Calculated properties

Compound; Space group; Case; Method; Result
BiTeF; P6_3mc, No. 186; (0001) biaxial strain, ε = +1%; AM05; "E_strain 1.226 meV/atom; average in-plane stress (tensile positive) 0.725 GPa"
2H-WS2; -; uniaxial strain ∥ [11-20]: +1%; optB88-vdW; "E_strain 1.252 meV/atom; uniaxial tensile stress (negative in compression) 2.123 GPa"
Ti3Mo2Si2C7; R3m; -2.25% biaxial strain in the (0001) plane, other dimensions held; DFT (PBEsol); "E_strain 17.32 meV/atom; average in-plane stress (tensile positive) -10.56 GPa"
CoB; Pnma, No. 62; (010) biaxial strain, ε_∥ = +3%, ε_⊥ = 0; HSEsol; "E_strain 31.21 meV/atom; average in-plane stress (tensile positive) 21.28 GPa"
Cd2ZnTe3; P3m1, No. 156; (0001) biaxial strain, ε_∥ = +1%, ε_⊥ = 0; DFT (r2SCAN); "E_strain 1.955 meV/atom; average in-plane stress (tensile positive) 0.930 GPa"
hexagonal ZrO; -; +1.8% shear, axes [0001] and [1-100]; PET-OMat-S (machine-learned potential); "E_strain 2.049 meV/atom; shear stress 2.689 GPa"
LaYV2O8; I-4; -3% biaxial strain in the (100) plane; DFT (r2SCAN); "E_strain 14.26 meV/atom; average in-plane stress (tensile positive) -6.139 GPa"
CdSnO3; P21/m; -0.75% uniaxial strain along [010]; MACE-MPA-0 (machine-learned potential); "E_strain 0.391 meV/atom; uniaxial tensile stress (negative in compression) -1.081 GPa"